Calculations on the YSc$_2$N$_3$ (010) surface (space group Immm, orthorhombic) (4.7 Å film) with PBE yield a surface energy per unit area of 0.99 J/m².
Calculations on the BeSnAs$_2$ (11$\bar{2}$0) surface (space group R3m, rhombohedral) (7.9 Å film) with LDA yield an average nearest-neighbor distance of 2.311 Å, a distance between the top and bottom atomic planes of the slab of 6.556 Å and a separation of the closest pair of atoms of 2.176 Å.